DFT results

TaZnNO2 (space group No. 140)
functional: HSE06 hybrid DFT
lattice constant a: 5.311 Å
lattice constant c: 8.045 Å
density: 8.556 g/cm³
mean distance to the nearest neighbour: 2.066 Å
mean distance from Zn to its 8 nearest neighbours: 2.505 Å

LaPd2Ge (space group Pnma), Cu substituting for Pd, 1 in 16
functional: r2SCAN meta-GGA
lattice constant a: 7.777 Å
lattice constant b: 6.944 Å
lattice constant c: 5.873 Å
mean distance from the doped site to its 4 nearest neighbours: 2.585 Å
change in volume per atom: -0.277 %

Sr2Cu4Ga3Sn (space group P-4m2), Pd substituting for Cu (site 3 of 3), 25% Pd
functional: r2SCAN meta-GGA
lattice constant a: 4.378 Å
lattice constant c: 10.36 Å
mean distance from the doped site to its 5 nearest neighbours: 2.657 Å
change in volume per atom: 1.602 %

ordered GaP0.5As0.25Sb0.25 (space group No. 17), Si-on-As substitution, 1 in every 4 substituted
functional: r2SCAN meta-GGA
lattice constant a: 5.690 Å
lattice constant b: 11.33 Å
lattice constant c: 5.652 Å
mean distance from the doped site to its 4 nearest neighbours: 2.379 Å
change in volume per atom: -0.271 %

Pt4TaY2Ge3 (space group No. 21), Au-on-Pt substitution (site 3 of 3), 1 in every 12 substituted
functional: r2SCAN meta-GGA
lattice constant a: 5.872 Å
lattice constant b: 5.898 Å
lattice constant c: 10.86 Å
mean distance from the doped site to its 5 nearest neighbours: 2.603 Å
change in volume per atom: 0.546 %

FeB2O4 (space group C2/c), Cu substituting for Fe, 1 in 4
functional: r2SCAN meta-GGA
remark: not the ground state
lattice constant a: 9.497 Å
lattice constant b: 5.578 Å
lattice constant c: 4.412 Å
mean distance from the doped site to its 6 nearest neighbours: 2.163 Å
change in volume per atom: 0.139 %

ScTaO4 (space group P21), N substituting for O (site 4 of 4), 12.5% N
functional: r2SCAN meta-GGA
lattice constant a: 5.027 Å
lattice constant b: 5.082 Å
lattice constant c: 5.321 Å
change in volume per atom: 2.173 %

ordered Sn0.25Si0.25Ge0.5 (space group No. 1)
functional: r2SCAN meta-GGA
lattice constant a: 4.116 Å
lattice constant b: 7.153 Å
lattice constant c: 13.65 Å

Al5Ni2Pt2Ru (space group No. 99)
functional: r2SCAN meta-GGA
lattice constant a: 3.002 Å
lattice constant c: 14.56 Å
density: 9.410 g/cm³
mean distance to the nearest neighbour: 2.542 Å
shortest distance between two atoms: 2.505 Å

CuNi2Mo (space group No. 123), Co-on-Ni substitution, 1 in every 16 substituted
functional: r2SCAN meta-GGA
lattice constant a: 2.622 Å
lattice constant c: 6.931 Å
mean distance from the doped site to its 12 nearest neighbours: 2.560 Å
change in volume per atom: -0.047 %

LiLuNiSn (space group F-43m), Sr substituting for Lu, 1 in 8
functional: r2SCAN meta-GGA
lattice constant a: 6.474 Å
mean distance from the doped site to its 8 nearest neighbours: 2.875 Å
change in volume per atom: 2.552 %

Ga2Co21B6 (space group No. 225), Ir-on-Co substitution (next to 2 B), 1 in every 21 substituted
functional: DFT (PBEsol)
lattice constant a: 10.38 Å
mean distance from the doped site to its 2 nearest neighbours: 2.139 Å
change in volume per atom: 1.676 %

Cu2Ag7 (space group No. 12)
functional: r2SCAN meta-GGA
lattice constant a: 9.550 Å
lattice constant b: 2.896 Å
lattice constant c: 11.37 Å
density: 10.17 g/cm³
mean distance to the nearest neighbour: 2.695 Å
β of the conventional cell: 113.6 °

Bi4As3 (space group R-3m)
functional: r2SCAN meta-GGA
lattice constant a: 4.170 Å
lattice constant c: 39.01 Å

AlIn6As4Sb3 (space group No. 8), Pb-on-In substitution (site 3 of 6), 1 in every 18 substituted
functional: r2SCAN meta-GGA
lattice constant a: 7.689 Å
lattice constant b: 4.440 Å
lattice constant c: 25.41 Å
mean distance from the doped site to its 4 nearest neighbours: 2.804 Å
change in volume per atom: 1.014 %

α-Cr2Na2O7
functional: HSE06 hybrid DFT
lattice constant a: 7.100 Å
lattice constant b: 7.028 Å
lattice constant c: 7.486 Å

V2S (space group No. 129)
functional: r²SCAN+D3(BJ)
lattice constant a: 3.063 Å
lattice constant c: 8.836 Å

ordered Si0.5Ge0.25Sn0.25 (space group No. 160), Bi-on-Sn substitution (site 1 of 2), 1 in every 8 substituted
functional: r2SCAN meta-GGA
lattice constant a: 4.103 Å
lattice constant c: 40.30 Å
mean distance from the doped site to its 4 nearest neighbours: 2.674 Å
change in volume per atom: 0.864 %

Y8CP3S4 (space group No. 166), Bi-on-Y substitution (next to 1 C, 2 P and 3 S), 1 in every 16 substituted
functional: r2SCAN meta-GGA
lattice constant a: 7.850 Å
lattice constant c: 19.42 Å
mean distance from the doped site to its 6 nearest neighbours: 2.896 Å
change in volume per atom: 1.207 %

CN (space group No. 58), Al-on-N substitution, 1 in every 16 substituted
functional: HSE06 hybrid DFT
lattice constant a: 3.901 Å
lattice constant b: 5.424 Å
lattice constant c: 2.397 Å
mean distance from the doped site to its 3 nearest neighbours: 1.871 Å
change in volume per atom: 4.455 %

Pd7Pt5 (space group No. 8), Ni-on-Pd substitution (site 4 of 7), 1 in every 21 substituted
functional: r2SCAN meta-GGA
lattice constant a: 11.76 Å
lattice constant b: 3.913 Å
lattice constant c: 8.738 Å
mean distance from the doped site to its 12 nearest neighbours: 2.731 Å
change in volume per atom: -0.320 %

PdTa (space group No. 129), Zr-on-Ta substitution, 1 in every 16 substituted
functional: r2SCAN meta-GGA
lattice constant a: 3.292 Å
lattice constant c: 6.094 Å
mean distance from the doped site to its 14 nearest neighbours: 3.008 Å
change in volume per atom: 0.732 %

BaPdSi3 (space group I4mm), Sb substituting for Si (5-fold site), 1 in 15
functional: r2SCAN meta-GGA
lattice constant a: 4.463 Å
lattice constant c: 10.27 Å
mean distance from the doped site to its 5 nearest neighbours: 2.830 Å
change in volume per atom: 2.517 %

NbSe2 (space group No. 194)
functional: r²SCAN+D3(BJ)
lattice constant a: 3.471 Å
lattice constant c: 24.98 Å
lab value: a = 3.44, c = 25.24 Å (4H, phase reported at Nb excess x 0.05-0.17)